compound; case; functional; remark; result
formation of Ir(CH2CHCH2)(CO)2* and CO* from Ir(CH2CHCH2)(CO)3* on iridium (211) precovered with CH2CHCH2 at an areal density of 2.2 × 10¹⁴ cm⁻²; in-plane cell area 1.82 nm²; harmonic transition-state theory on rev-vdW-DF2; "this method missed its lab check on clean surfaces' barriers; may be too fast, as any rise to the separated fragments isn't counted"; log10(reaction probability per collision from the gas) at 300 °C, site blocking by the layer ignored 0.0
reaction Ru(MeCp)2* → Ru(cyclo[C(CH2)CHCHCHCH])(MeCp)* + H* on Ru(0001) precovered with 7.5 CO per nm²; in-plane cell area 1.59 nm²; harmonic transition-state theory on r2SCAN+rVV10//rev-vdW-DF2; "the same calculation in rev-vdW-DF2 missed its lab check on clean surfaces' barriers; any barrier to entering the layer is left out; may be too fast, as any rise to the separated fragments isn't counted"; log10(reaction probability per collision from the gas) at 300 °C, site blocking by the layer ignored 0.0
reaction MoO2(acac)2* → MoO2(CH3C(O)CC(CH3)O)(acac)* + H* on Mo(110) precovered with 24.0 B per nm²; 1.75 nm² cell, acac: acetylacetonate; harmonic transition-state theory on rev-vdW-DF2; "this method missed its lab check on clean surfaces' barriers; the barrier may be too high, as the path starts above the reactants' lowest state; the search may have missed a lower arrangement of the layer; may be too fast, as any rise to the separated fragments isn't counted"; log₁₀ of the surface reaction probability per collision from the gas phase at 300 °C 0.0
reaction MoCl5* → MoCl4* + Cl* on Si-terminated Mo3Si(110) precovered with 7.4 Cl per nm²; in-plane cell area 1.35 nm²; harmonic transition-state theory on RPBE//rev-vdW-DF2; "the layer rearranges into a higher form than its reference, and a lower one may exist; may be too fast, as any rise to the separated fragments isn't counted"; log10(reaction probability per collision from the gas) at 300 °C, site blocking by the layer ignored -37.2
CH3CH2I* → C2H5* + I* on Cp-precovered Rh(111) (1.9 Cp/nm²); in-plane cell area 1.57 nm²; harmonic transition-state theory on RPBE//rev-vdW-DF2; any barrier to entering the layer is left out; log10(reaction probability per collision from the gas) at 300 °C, site blocking by the layer ignored -8.8
reaction RuF5* → RuF4* + F* on Al-terminated RuAl(100) precovered with 11.2 F per nm²; in-plane cell area 1.07 nm²; harmonic transition-state theory on RPBE//rev-vdW-DF2; "the surface itself rearranges; the layer rearranges into a higher form than its reference, and a lower one may exist; any barrier to entering the layer is left out"; log10(reaction probability per collision from the gas) at 300 °C, site blocking by the layer ignored 0.0
reaction Sc(acac)3* → Sc(acac)2* + acac* on Al/Sc-terminated Al3Sc(111) precovered with 10.3 Sc per nm²; 2.03 nm² cell, acac: acetylacetonate; harmonic transition-state theory on optB88-vdW//rev-vdW-DF2; "the same calculation in rev-vdW-DF2 missed its lab check on clean surfaces' barriers; the saddle has no imaginary mode on a rigid slab; may be too fast, as any rise to the separated fragments isn't counted"; log₁₀ of the surface reaction probability per collision from the gas phase at 300 °C 0.0
dissociation of adsorbed Pt(CH2CHCH2)2 into adsorbed Pt(CH2CHCH2)(CH2CHCH) and adsorbed H on the Si-terminated (011) surface of PtSi (b < a < c setting) precovered with 5.7 I per nm²; in-plane cell area 1.58 nm²; harmonic transition-state theory on r2SCAN+rVV10//rev-vdW-DF2; "the same calculation in rev-vdW-DF2 missed its lab check on clean surfaces' barriers; only an estimate, as no saddle converged; may be too fast, as any rise to the separated fragments isn't counted"; log10(reaction probability per collision from the gas) at 300 °C, site blocking by the layer ignored -7.4
reaction Cu(hfac)(vtms)* → Cu(CF3C(O)CC(CF3)O)(vtms)* + H* on Al-terminated θ-CuAl2(001) precovered with 15.9 Al per nm²; 1.83 nm² cell, hfac: hexafluoroacetylacetonate, vtms: vinyltrimethylsilane, SiC5H12; harmonic transition-state theory on RPBE//rev-vdW-DF2; "the barrier may be far too high, as the path may not begin at the reactant's lowest pose; may be too fast, as any rise to the separated fragments isn't counted"; log₁₀ of the surface reaction probability per collision from the gas phase at 300 °C -15.2
AlH(CH3)2_ads → AlH(CH3)_ads + CH3_ads on the Al/Rh-terminated (110) face of RhAl (areal density of preadsorbed Rh = 15.8 nm⁻²); in-plane cell area 1.01 nm²; harmonic transition-state theory on rev-vdW-DF2; "this method missed its lab check on clean surfaces' barriers; the barrier may be far too high, as the top wasn't joined to the reactant; no saddle, as the path falls straight to the products"; log₁₀ of the surface reaction probability per collision from the gas phase at 300 °C 0.0
reaction CO* → C* + O* on Si-terminated TaSi2(10-12) precovered with 5.9 O per nm²; in-plane cell area 1.53 nm²; harmonic transition-state theory on r2SCAN+rVV10//rev-vdW-DF2; "the same calculation in rev-vdW-DF2 missed its lab check on clean surfaces' barriers; the barrier may be too high, as the path starts above the reactants' lowest state; the surface itself rearranges; any barrier to entering the layer is left out"; log10(reaction probability per collision from the gas) at 300 °C, site blocking by the layer ignored -2.2
dissociation of adsorbed SiH2Cl2 into adsorbed SiHCl2 and adsorbed H on the Si-terminated (011) surface of IrSi (b < a < c setting) precovered with 10.2 F per nm²; in-plane cell area 1.57 nm²; harmonic transition-state theory on RPBE//rev-vdW-DF2; "the layer has a lower arrangement that the search missed; the surface itself rearranges; counts from the reactant's rearranged layer; the search may have missed a lower arrangement of the layer; may include a further rebuilding of the surface"; log10(reaction probability per collision from the gas) at 300 °C, site blocking by the layer ignored -18.4